DFT results

Crystal, System, Theory, Remark, Lower bound on log10 of the ratio of the uptake rate on bare SiGe to that on SiO2 at 600 °C, Upper limit of log10(uptake rate on bare SiGe / uptake rate on SiO2) at 600 °C
"bare Si0.5Ge0.5(100), with buckled dimers (p(2×2)) versus amorphous SiO2 with 4.1 OH per nm²", "initial uptake of PCl3 with no inhibitor, at 10 Pa precursor", transition-state theory on rev-vdW-DF2//r2SCAN+rVV10 (no better than guessing on published processes), "this method missed its lab check on sticking probabilities; first steps on ideal surfaces, not a film's selectivity; one patch of a glass that a learned potential made; the limits are for a further step that takes 1 s or no time; the slab has a lower form; this approach missed its lab check on selectivity; uptake on bare SiGe may be too high", 5.9, 8.3